monoclinic CrTiCN (No. 8), +2.4% equibiaxial strain in (001)
functional: PBEsol
volume: 9 Å³/atom